RuTiSc [P-62m] / r2SCAN (remark: doubtful) / phonon-limited resistivity at 300 K 251.8 μΩ cm
CuPt5Zn2 [I4/mmm], constrained to the Mg2Pt5Cu lattice / r2SCAN / phonon-limited resistivity at 300 K 13.3 μΩ cm
Ga2TiMg [P4/mmm], constrained to the MgZrGa2 lattice / PBEsol / phonon-limited resistivity at 300 K 15.0 μΩ cm
RuTa2 [P-3m1] / r2SCAN / phonon-limited resistivity at 300 K 12.1 μΩ cm
Zr3CN [R-3] / r2SCAN / phonon-limited resistivity at 300 K 124.3 μΩ cm
CuMo3 [Pm-3n], constrained to the Mo3Al lattice / PBEsol / phonon-limited resistivity at 300 K 38.1 μΩ cm
ZrNbAlC [P63mc] / r2SCAN / phonon-limited resistivity at 300 K 21.8 μΩ cm
CuAuBa2 [P4/mmm] / PBEsol / phonon-limited resistivity at 300 K 28.4 μΩ cm
NbTi3C2 [R-3m] / PBEsol / phonon-limited resistivity at 300 K 32.8 μΩ cm
CuRh2MgB [P4/mmm], constrained to the MgRh2PtB lattice / PBEsol (remark: doubtful) / phonon-limited resistivity at 300 K 43.7 μΩ cm
CaZn2Al2 [P4/mmm] / r2SCAN / phonon-limited resistivity at 300 K 8.7 μΩ cm
rock-salt TiC [Fm-3m], -1.5% uniaxial strain along [001] / PBEsol / phonon-limited resistivity at 300 K 11.9 μΩ cm; vs experiment: unstrained TiC (NaCl type, Fm-3m): resistivity 59.5 μΩ cm
NiPtMo2 [Pmm2] / PBEsol / phonon-limited resistivity at 300 K 19.7 μΩ cm
SrYRu2Ge2 [P4mm] / r2SCAN / phonon-limited resistivity at 300 K 95.5 μΩ cm
ZrHfN [Pmn21] / r2SCAN / phonon-limited resistivity at 300 K 33.4 μΩ cm
ZnNiP [I4/mmm] / r2SCAN / phonon-limited resistivity at 300 K 11.9 μΩ cm